Simulation summary

bare Co(0001), reaction CCTBA → Co2(CO)5(C6H10)* + CO* (CCTBA = dicobalt hexacarbonyl tert-butylacetylene), 1.47 nm² cell
functional: optB88-vdW//r²SCAN+rVV10
remark: not checked against measurements
reaction energy (from the separated reactants to the adsorbed products): -3.91 eV

clean (100) surface of copper, reaction MoCl5 → MoCl4* + Cl* at a full inhibitor layer of (dimethylamino)trimethylsilane (bound by SiMe3(NMe2) → SiC5H14N* + ½ H2; 2.0 per nm²), 1.01 nm² supercell
functional: rev-vdW-DF2//r²SCAN+rVV10
remark: not checked against measurements
reaction energy (from the separated reactants to the adsorbed products): -1.99 eV

m-HfO2(-111) with surface chlorine in both bridging (6.9 nm⁻²) and terminal (2.3 nm⁻²) positions, reaction Ru(tmm)(CO)3 → Ru(tmm)(CO)2* + CO (Ru(tmm)(CO)3 = tricarbonyl(trimethylenemethane)ruthenium), 1.31 nm² supercell
functional: HSE06-D3(BJ)//r²SCAN+rVV10
remark: not checked against measurements; includes the strain of a crowded layer
reaction energy (from the separated reactants to the adsorbed products): 0.70 eV
reaction energy (from the separated reactants to the separated products): 0.95 eV
desorption energy of the gaseous product: 0.25 eV

a-MoO3 surface (4.1 OH nm⁻²) representing the native oxide of molybdenum, reaction O-H* + MoCl5 → O-MoCl4* + HCl at a full inhibitor layer of pyridine (bound by pyridine → C5H4N* + H*; 2.0 per nm²), less one molecule per cell,, 1.46 nm² supercell
functional: optB88-vdW//r²SCAN+rVV10
remark: not checked against measurements; a structure isn't fully relaxed; its electronic state is in doubt; one patch of a glass that a learned potential made
reaction energy (from the separated reactants to the adsorbed products): -1.51 eV

clean (0001) surface of ruthenium, reaction Ir(acac)3 → C15H20IrO6* + H* (by C-H scission; Ir(acac)3 = tris(acetylacetonato)iridium), 1.57 nm² supercell
functional: optB88-vdW//r²SCAN+rVV10
remark: not checked against measurements
reaction energy (from the separated reactants to the adsorbed products, with the surface annealed): -3.09 eV

uncovered cubic TaN(100) in a distorted form, reaction Hf(NMe2)4 → Hf(NMe2)3* + NMe2* (Hf(NMe2)4 = tetrakis(dimethylamido)hafnium) at a full inhibitor layer of (dimethylamino)trimethylsilane (bound by SiMe3(NMe2) → SiC5H14N* + ½ H2; 1.9 per nm²), 1.54 nm² supercell
functional: rev-vdW-DF2//r²SCAN+rVV10
remark: not checked against measurements; its electronic state is in doubt; the ideal slab's distortion is peculiar to this cell
reaction energy (from the separated reactants to the adsorbed products): -0.15 eV

clean (110) surface of molybdenum, reaction CoCp(CO)2 → C7H4CoO2* + H* (by C-H scission; CoCp(CO)2 = dicarbonyl(cyclopentadienyl)cobalt), 1.12 nm² supercell
functional: RPBE//r²SCAN+rVV10
remark: not checked against measurements
reaction energy (from the separated reactants to the adsorbed products): -2.05 eV

AlN(0001), with NH2 on three in four of the top Al atoms and NH3 on the rest, carrying the product of N-H* + MoO2(acac)2 → N-MoO(OH)(acac)2*, reaction MoO(OH)(acac)2* + H2 → MoHO(OH)(acac)* + Hacac, 1.00 nm² supercell
functional: r²SCAN+rVV10
remark: not checked against measurements; the polar slab has an unscreened field; the precursor's own reaction is doubtful
reaction energy (from the separated reactants to the adsorbed products): -0.04 eV
reaction energy (from the separated reactants to the separated products): 0.89 eV
desorption energy of the gaseous product: 0.93 eV